Calculated properties

We ran r2SCAN+U on Mn2FeTaO6 in R3 and found that its density is 6.49 g cm⁻³ and its formation energy with respect to competing phases is 7 meV/atom. When Cs2Ca2TeO6 in C2/m is calculated with DFT-r2SCAN, the density is 4.61 g cm⁻³, the formation energy with respect to competing phases is 29 meV/atom and the E_coh is 4.41 eV per atom.